At the a learned potential, on a structure that it relaxed and DFT didn't level, Hf2TiN3 [P-3m1, trigonal] (partner: Mg(0001), face: (0 1 2)) shows a work of adhesion to Mg(0001) by a learned potential, on a structure that it relaxed and DFT didn't of 1.35 J/m², a wetting ratio with Mg(0001) by a learned potential, on a structure that it relaxed and DFT didn't of 1.05 and an energy of the interface with Mg(0001) by a learned potential, on a structure that it relaxed and DFT didn't of 1.16 J/m².